According to DD-r²SCANH with spin-orbit coupling, K$_{2}$TaNbO$_{6}$ (potassium tantalum niobium oxide) in No. 99 has an excess of the least direct gap over the band gap by DD-r2SCANH of 0.80 eV.

According to DD-r²SCANH with spin-orbit coupling, Ca2SnSe3 in C2/m has an excess of the least direct gap over the band gap by DD-r2SCANH of 0.00 eV.

According to DD-r²SCANH with spin-orbit coupling, Mg$_{3}$Se$_{2}$S in No. 36 has an excess of the least direct gap over the band gap by DD-r2SCANH of 0.00 eV.

According to DD-r²SCANH with spin-orbit coupling, 4H-GaAs in P63mc has an excess of the least direct gap over the band gap by DD-r2SCANH of 0.00 eV.

At the DD-r²SCANH with spin-orbit coupling level, Zn2As2O7 in P21/c shows an excess of the least direct gap over the band gap by DD-r2SCANH of 0.28 eV.

At the DD-r²SCANH with spin-orbit coupling level, SnS in P213 shows an excess of the least direct gap over the band gap by DD-r2SCANH of 0.05 eV.

At the DD-r²SCANH with spin-orbit coupling level, MgSnI$_{4}$ (magnesium tin iodide) in No. 74 shows an excess of the least direct gap over the band gap by DD-r2SCANH of 0.19 eV.

At the DD-r²SCANH with spin-orbit coupling level, Mg$_{3}$Sc$_{2}$Al$_{8}$Te$_{8}$S$_{10}$ in No. 166 shows an excess of the least direct gap over the band gap by DD-r2SCANH of 0.46 eV.

According to DD-r²SCANH with spin-orbit coupling, CuAl$_{3}$PN$_{5}$ in No. 113 has an excess of the least direct gap over the band gap by DD-r2SCANH of 0.46 eV.

According to DD-r²SCANH with spin-orbit coupling, beta-Ag$_{2}$MoO$_{4}$ has an excess of the least direct gap over the band gap by DD-r2SCANH of 0.00 eV.

According to DD-r²SCANH, chantalite (CaAl$_{2}$SiO$_{4}$(OH)$_{4}$) has an excess of the least direct gap over the band gap by DD-r2SCANH of 0.04 eV.

According to DD-r²SCANH with spin-orbit coupling, InB3P4 in I-42m has an excess of the least direct gap over the band gap by DD-r2SCANH of 0.00 eV.

At the DD-r²SCANH with spin-orbit coupling level, elpasolite Cs₂AgInCl₆ shows an excess of the least direct gap over the band gap by DD-r2SCANH of 0.00 eV.

According to DD-r²SCANH with spin-orbit coupling, Mg$_{4}$Se$_{3}$S in No. 215 has an excess of the least direct gap over the band gap by DD-r2SCANH of 0.00 eV.

According to DD-r²SCANH with spin-orbit coupling, Sr2La3In2TaO12 in P-1 has an excess of the least direct gap over the band gap by DD-r2SCANH of 0.07 eV.

At the DD-r²SCANH with spin-orbit coupling level, Sr$_{2}$MgAlB$_{3}$O$_{9}$ in No. 176 shows an excess of the least direct gap over the band gap by DD-r2SCANH of 0.27 eV.

According to DD-r²SCANH with spin-orbit coupling, CsKSi$_{2}$ (cesium potassium silicide) in No. 195 has an excess of the least direct gap over the band gap by DD-r2SCANH of 0.00 eV.

According to DD-r²SCANH with spin-orbit coupling, kyawthuite (BiSbO$_{4}$) in No. 15 has an excess of the least direct gap over the band gap by DD-r2SCANH of 0.10 eV.

According to DD-r²SCANH with spin-orbit coupling, LaTeI in No. 62 has an excess of the least direct gap over the band gap by DD-r2SCANH of 0.00 eV.

At the DD-r²SCANH with spin-orbit coupling level, KNa$_{2}$Cu$_{2}$AgP$_{2}$ in No. 164 shows an excess of the least direct gap over the band gap by DD-r2SCANH of 0.00 eV.

According to DD-r²SCANH with spin-orbit coupling, Na3CuSe2 in R-3c has an excess of the least direct gap over the band gap by DD-r2SCANH of 0.62 eV.

According to DD-r²SCANH with spin-orbit coupling, YGaF$_{6}$ (yttrium gallium fluoride) in No. 148 has an excess of the least direct gap over the band gap by DD-r2SCANH of 0.05 eV.

According to DD-r²SCANH with spin-orbit coupling, Na6HgTe3 in I4/mmm has an excess of the least direct gap over the band gap by DD-r2SCANH of 0.00 eV.

According to DD-r²SCANH with spin-orbit coupling, CuBeGaSeS$_{2}$ in No. 9 has an excess of the least direct gap over the band gap by DD-r2SCANH of 0.05 eV.

According to DD-r²SCANH with spin-orbit coupling, NaMgAuSnO₄ in P2₁/c, no. 14 has an excess of the least direct gap over the band gap by DD-r2SCANH of 0.01 eV.

At the DD-r²SCANH with spin-orbit coupling level, Nb$_{2}$Mo$_{2}$O$_{11}$ (niobium molybdenum oxide) in No. 44 shows an excess of the least direct gap over the band gap by DD-r2SCANH of 0.83 eV.

At the DD-r²SCANH with spin-orbit coupling level, Zn$_{2}$Ti$_{3}$O$_{8}$ (zinc titanium oxide) in No. 186 shows an excess of the least direct gap over the band gap by DD-r2SCANH of 0.07 eV.

According to DD-r²SCANH with spin-orbit coupling, Ga$_{3}$BAs$_{4}$ in No. 121 has an excess of the least direct gap over the band gap by DD-r2SCANH of 0.05 eV.

According to DD-r²SCANH with spin-orbit coupling, Ag$_{2}$GaAlO$_{4}$ (silver gallium aluminum oxide) in No. 7 has an excess of the least direct gap over the band gap by DD-r2SCANH of 0.12 eV.

According to DD-r²SCANH with spin-orbit coupling, Ca$_{3}$CdSe$_{4}$ (calcium cadmium selenide) in No. 221 has an excess of the least direct gap over the band gap by DD-r2SCANH of 0.03 eV.

At the DD-r²SCANH with spin-orbit coupling level, Ta$_{3}$AsO$_{10}$ in No. 1 shows an excess of the least direct gap over the band gap by DD-r2SCANH of 0.18 eV.

According to DD-r²SCANH with spin-orbit coupling, CuBe2GaSe4 in I-42m has an excess of the least direct gap over the band gap by DD-r2SCANH of 0.10 eV.